Q: What does PBEsol give for a KRhSe2(11-20) slab in R3m, rhombohedral (7.7 Å thick film)?
A: The electron affinity (EA) is 3.36 eV.